Calculated properties

theta-alumina, Mg_Al-Hf_Al, charge +1, spin 1/2, on the Al site with 6 O at a mean 1.93 Å and the Al site with 6 O at a mean 1.93 Å, about C1 symmetry, nucleus: O with 2 Al at 1.73 Å and 1 Mg at 1.97 Å, 2.9 Å from the atom with the most spin by HSE06 hybrid DFT (remark: HSE06, which gave the structure, may spread the hole too far) → principal ¹⁷O hyperfine value (smallest in size) 0.92 MHz, principal ¹⁷O hyperfine value (middle in size) 1.00 MHz, principal ¹⁷O hyperfine value (largest in size) -12.0 MHz, core-polarization part of the isotropic ¹⁷O hyperfine coupling 3.36 MHz
β-gallium oxide (No. 12), Ge_Ga-Fe_Ga, charge +1, spin 5/2, on the Ga site with 4 O at a mean 1.84 Å and the Ga site with 6 O at a mean 2.00 Å, about C1 symmetry, nucleus: O with 3 Ga at 1.87 to 2.09 Å and 1 Fe at 2.05 Å, 2.05 Å from the atom with the most spin by HSE06 hybrid DFT → principal ¹⁷O hyperfine value (smallest in size) -6.96 MHz, principal ¹⁷O hyperfine value (middle in size) -7.25 MHz, principal ¹⁷O hyperfine value (largest in size) -15.7 MHz, core-polarization part of the isotropic ¹⁷O hyperfine coupling 2.32 MHz
ferroelectric orthorhombic hafnium oxide, Y_Hf-Al_Hf, charge -1, spin 1/2, about C1 symmetry, nucleus: O with 1 Al at 1.99 Å, 2 Hf at 2.06 to 2.19 Å and 1 O at 2.28 Å, 2.28 Å from the atom with the most spin by HSE06 hybrid DFT (remark: this charge is never the stable one; the electron may be partly the host's own) → principal ¹⁷O hyperfine value (smallest in size) -8.97 MHz, principal ¹⁷O hyperfine value (middle in size) -9.79 MHz, principal ¹⁷O hyperfine value (largest in size) -138 MHz, core-polarization part of the isotropic ¹⁷O hyperfine coupling 36.6 MHz
monoclinic ZrO2 (P21/c), Al on Zr's site next to Hf on Zr's site, charge 0, spin 1/2, about C1 symmetry, nucleus: O with 3 Zr at 2.03 to 2.18 Å, 2.97 Å from the atom with the most spin by HSE06 hybrid DFT (remark: a lower, rearranged state exists) → principal ¹⁷O hyperfine value (smallest in size) 0.16 MHz, principal ¹⁷O hyperfine value (middle in size) 0.42 MHz, principal ¹⁷O hyperfine value (largest in size) -10.4 MHz, core-polarization part of the isotropic ¹⁷O hyperfine coupling 2.87 MHz